Simulation summary

- wurtzite GaN (P6₃mc), vacancy-S pair (V_Ga–S_N), charge -1, spin 1/2, about C1 symmetry, nucleus: Ga with 4 N at 1.93 to 1.96 Å, 1.93 Å from the atom with the most spin: HSE06 e²qQ/h for ⁶⁹Ga 14.3 MHz, asymmetry parameter of the electric-field-gradient (EFG) tensor 0.21, spin density integrated over the atom's Voronoi cell -0.004 electrons, N_s↑ − N_s↓ in the atom's PAW sphere -0.006 electrons, atomic p spin population ρ_p (PAW sphere) -0.011 electrons, d-orbital spin population in the atom's PAW sphere 0.009 electrons